At the r²SCAN level, K2NaSbF6 in P2_1/c, monoclinic shows an electrons per atom (filled shells, F 2p) of 5.7 and a band centre from the valence band top (filled shells, F 2p) of -3.76 eV.
According to r²SCAN+rVV10, CuMg2InSe4 in Cm, monoclinic has an electrons per atom (filled shells, Cu 3d) of 9.8, a band centre from the valence band top (filled shells, Cu 3d) of -1.43 eV, an electrons per atom (filled shells, In 5s) of 1.0, a band centre from the valence band top (filled shells, In 5s) of -6.89 eV, an electrons per atom (filled shells, In 5p) of 1.6 and an electrons per atom (filled shells, Se 4p) of 5.0.
According to r²SCAN+rVV10, PtV2Te6 in C2/m, monoclinic has an electrons per atom (filled shells, Pt 5d) of 8.9, a band centre from the Fermi level (filled shells, Pt 5d) of -3.96 eV, an electrons per atom (filled shells, V 3d) of 3.9, a band centre from the Fermi level (filled shells, V 3d) of -1.45 eV, an electrons per atom (filled shells, Te 5s) of 1.9 and a band centre from the Fermi level (filled shells, Te 5s) of -11.24 eV.
According to r²SCAN+U, Mg3FeCr8O16 in P1, triclinic has an electrons per atom (filled shells, Fe 3d) of 6.2, a band centre from the valence band top (filled shells, Fe 3d) of -3.52 eV, an electrons per atom (filled shells, Cr 3d) of 4.1, a band centre from the valence band top (filled shells, Cr 3d) of -2.94 eV, an electrons per atom (filled shells, O 2p) of 5.1 and a band centre from the valence band top (filled shells, O 2p) of -4.41 eV.
According to r²SCAN, La2Pd3InSn4 in P-4m2, tetragonal has an electrons per atom (filled shells, In 5s) of 1.0, a band centre from the Fermi level (filled shells, In 5s) of -6.63 eV, an electrons per atom (filled shells, In 5p) of 2.1, a band centre from the Fermi level (filled shells, In 5p) of -3.83 eV, an electrons per atom (filled shells, Sn 5s) of 1.3 and a band centre from the Fermi level (filled shells, Sn 5s) of -7.81 eV.
According to r²SCAN, CaY2Ga2 in P4/mbm, tetragonal has an electrons per atom (filled shells, Y 4d) of 2.0, a band centre from the Fermi level (filled shells, Y 4d) of -1.41 eV, an electrons per atom (filled shells, Ga 4s) of 1.2, a band centre from the Fermi level (filled shells, Ga 4s) of -6.01 eV, an electrons per atom (filled shells, Ga 4p) of 2.7 and a band centre from the Fermi level (filled shells, Ga 4p) of -1.46 eV.
According to r²SCAN, La2Au4AlSi3 in P-4m2, tetragonal has an electrons per atom (filled shells, Al 3p) of 2.2, a band centre from the Fermi level (filled shells, Al 3p) of -3.71 eV, an electrons per atom (filled shells, Si 3p) of 3.0 and a band centre from the Fermi level (filled shells, Si 3p) of -3.66 eV.
According to r²SCAN, Ca2Mg3Pd4 in Cmce, orthorhombic has an electrons per atom (filled shells, Pd 4d) of 9.7 and a band centre from the Fermi level (filled shells, Pd 4d) of -2.97 eV.
According to r²SCAN, hexagonal perovskite BaLa4Ti4O15 has an electrons per atom (filled shells, Ti 3d) of 2.0, a band centre from the valence band top (filled shells, Ti 3d) of -2.88 eV, an electrons per atom (filled shells, O 2p) of 4.9 and a band centre from the valence band top (filled shells, O 2p) of -1.92 eV.
According to r²SCAN+U, BaTbMn2O5 in P4/nmm, tetragonal has an electrons per atom (filled shells, Ba 5p) of 5.9, a band centre from the Fermi level (filled shells, Ba 5p) of -12.79 eV, an electrons per atom (filled shells, Tb 5d) of 1.2, a band centre from the Fermi level (filled shells, Tb 5d) of -4.78 eV, an electrons per atom (filled shells, Mn 3d) of 5.1 and a band centre from the Fermi level (filled shells, Mn 3d) of -3.98 eV.
At the r²SCAN level, Ag2MgPdF6 in C2/m shows an electrons per atom (filled shells, Ag 4d) of 9.9, a band centre from the valence band top (filled shells, Ag 4d) of -1.16 eV, an electrons per atom (filled shells, Pd 4d) of 8.4, a band centre from the valence band top (filled shells, Pd 4d) of -2.10 eV, an electrons per atom (filled shells, F 2p) of 5.7 and a band centre from the valence band top (filled shells, F 2p) of -4.35 eV.
At the r²SCAN level, La6Ni2Ru in P2_1/c, monoclinic shows an electrons per atom (filled shells, La 5d) of 2.2, a band centre from the Fermi level (filled shells, La 5d) of -1.56 eV, an electrons per atom (filled shells, La 4f) of 0.2, a band centre from the Fermi level (filled shells, La 4f) of -1.53 eV, an electrons per atom (filled shells, Ni 3d) of 8.9 and a band centre from the Fermi level (filled shells, Ni 3d) of -1.90 eV.
According to r²SCAN, Ag2NiCr2Se6 in C2/m, monoclinic has an electrons per atom (filled shells, Se 4p) of 4.6 and a band centre from the Fermi level (filled shells, Se 4p) of -3.26 eV.
According to r²SCAN, Ba3Cu3Zn8 in Immm, orthorhombic has an electrons per atom (filled shells, Ba 5p) of 6.0, a band centre from the Fermi level (filled shells, Ba 5p) of -14.01 eV, an electrons per atom (filled shells, Cu 3d) of 9.8, a band centre from the Fermi level (filled shells, Cu 3d) of -2.99 eV, an electrons per atom (filled shells, Zn 3d) of 10 and a band centre from the Fermi level (filled shells, Zn 3d) of -7.38 eV.
According to r²SCAN, Ru5Al4Ge in P4/mmm has an electrons per atom (filled shells, Ru 4d) of 7.6, a band centre from the Fermi level (filled shells, Ru 4d) of -2.21 eV, an electrons per atom (filled shells, Al 3p) of 2.0, a band centre from the Fermi level (filled shells, Al 3p) of -3.75 eV, an electrons per atom (filled shells, Ge 4s) of 1.2 and a band centre from the Fermi level (filled shells, Ge 4s) of -10.02 eV.
According to r²SCAN, NaIn(BF4)2 in P-3, trigonal has an electrons per atom (filled shells, F 2p) of 5.5 and a band centre from the valence band top (filled shells, F 2p) of -4.25 eV.
According to r²SCAN, LaMgAu2Al2 in P-3m1 has an electrons per atom (filled shells, La 5d) of 2.2, a band centre from the Fermi level (filled shells, La 5d) of -2.06 eV, an electrons per atom (filled shells, La 4f) of 0.1, a band centre from the Fermi level (filled shells, La 4f) of -1.85 eV, an electrons per atom (filled shells, Au 5d) of 9.6 and a band centre from the Fermi level (filled shells, Au 5d) of -5.39 eV.
According to r²SCAN, FeRh4Ge2 in R-3m has an electrons per atom (filled shells, Ge 4p) of 2.8 and a band centre from the Fermi level (filled shells, Ge 4p) of -4.39 eV.
According to r²SCAN+rVV10, C28H22Br4O4 in P-1, triclinic has an electrons per atom (filled shells, Br 4p) of 5.0 and a band centre from the valence band top (filled shells, Br 4p) of -2.95 eV.
At the r²SCAN+U level, garnet-type Mn3Fe2Ge3O12 shows an electrons per atom (filled shells, Mn 3d) of 5.1, a band centre from the valence band top (filled shells, Mn 3d) of -2.01 eV, an electrons per atom (filled shells, Fe 3d) of 5.6, a band centre from the valence band top (filled shells, Fe 3d) of -5.94 eV, an electrons per atom (filled shells, Ge 4s) of 0.5 and a band centre from the valence band top (filled shells, Ge 4s) of -7.68 eV.
According to r²SCAN, Sr2PdIn3 in Cm, monoclinic has an electrons per atom (filled shells, Pd 4d) of 9.5, a band centre from the Fermi level (filled shells, Pd 4d) of -2.76 eV, an electrons per atom (filled shells, In 5s) of 1.3, a band centre from the Fermi level (filled shells, In 5s) of -5.47 eV, an electrons per atom (filled shells, In 5p) of 2.5 and a band centre from the Fermi level (filled shells, In 5p) of -2.11 eV.
According to r²SCAN, ScMgPtCu in F-43m, cubic has an electrons per atom (filled shells, Sc 3d) of 2.0, a band centre from the Fermi level (filled shells, Sc 3d) of -2.49 eV, an electrons per atom (filled shells, Pt 5d) of 9.2, a band centre from the Fermi level (filled shells, Pt 5d) of -3.64 eV, an electrons per atom (filled shells, Cu 3d) of 9.8 and a band centre from the Fermi level (filled shells, Cu 3d) of -3.14 eV.
At the r²SCAN level, La3Co4Si4 in Immm shows an electrons per atom (filled shells, La 5d) of 2.3, a band centre from the Fermi level (filled shells, La 5d) of -2.57 eV, an electrons per atom (filled shells, La 4f) of 0.2, a band centre from the Fermi level (filled shells, La 4f) of -1.58 eV, an electrons per atom (filled shells, Co 3d) of 7.9 and a band centre from the Fermi level (filled shells, Co 3d) of -1.72 eV.
At the r²SCAN level, BaHfS3 in Pnma shows an electrons per atom (filled shells, Ba 5p) of 6.0, a band centre from the valence band top (filled shells, Ba 5p) of -12.33 eV, an electrons per atom (filled shells, Hf 5d) of 2.6, an electrons per atom (filled shells, S 3p) of 4.9 and a band centre from the valence band top (filled shells, S 3p) of -2.24 eV.
At the r²SCAN+rVV10 level, C12H6F6N2O in C2/c, monoclinic shows an electrons per atom (filled shells, N 2p) of 3.6, a band centre from the valence band top (filled shells, N 2p) of -3.48 eV, an electrons per atom (filled shells, F 2p) of 5.2 and a band centre from the valence band top (filled shells, F 2p) of -5.81 eV.
At the r²SCAN level, Rb2Ga2Si3O10 in C2, monoclinic shows an electrons per atom (filled shells, Rb 4p) of 6.0, a band centre from the valence band top (filled shells, Rb 4p) of -8.27 eV, an electrons per atom (filled shells, Ga 4s) of 0.5, a band centre from the valence band top (filled shells, Ga 4s) of -5.72 eV, an electrons per atom (filled shells, Ga 4p) of 0.8 and a band centre from the valence band top (filled shells, Ga 4p) of -3.34 eV.
At the r²SCAN level, ordered SrZr0.2Ti0.8O3 in R-3m, rhombohedral shows an electrons per atom (filled shells, Zr 4d) of 1.9, a band centre from the valence band top (filled shells, Zr 4d) of -3.37 eV, an electrons per atom (filled shells, Ti 3d) of 2.0, a band centre from the valence band top (filled shells, Ti 3d) of -3.34 eV, an electrons per atom (filled shells, O 2p) of 5.1 and a band centre from the valence band top (filled shells, O 2p) of -2.23 eV.
According to r²SCAN+U, LaCu3Ti4O12 in Im-3, cubic has an electrons per atom (filled shells, Ti 3d) of 1.9, a band centre from the Fermi level (filled shells, Ti 3d) of -5.38 eV, an electrons per atom (filled shells, O 2p) of 4.9 and a band centre from the Fermi level (filled shells, O 2p) of -4.72 eV.
At the r²SCAN level, LuPdZn in P-62m, hexagonal shows an electrons per atom (filled shells, Zn 3d) of 10 and a band centre from the Fermi level (filled shells, Zn 3d) of -7.38 eV.
According to r²SCAN, LaAuZn2In in I-4m2 has an electrons per atom (filled shells, La 5d) of 2.4, a band centre from the Fermi level (filled shells, La 5d) of -1.98 eV, an electrons per atom (filled shells, La 4f) of 0.2, a band centre from the Fermi level (filled shells, La 4f) of -1.49 eV, an electrons per atom (filled shells, Au 5d) of 9.7 and a band centre from the Fermi level (filled shells, Au 5d) of -4.61 eV.
At the r²SCAN level, Ca2Pt3Al4Ge in P-4m2, tetragonal shows an electrons per atom (filled shells, Ge 4p) of 3.1 and a band centre from the Fermi level (filled shells, Ge 4p) of -3.79 eV.
At the r²SCAN level, Ti5AuSb3 in P6_3/mcm, hexagonal shows an electrons per atom (filled shells, Sb 5p) of 3.8 and a band centre from the Fermi level (filled shells, Sb 5p) of -3.88 eV.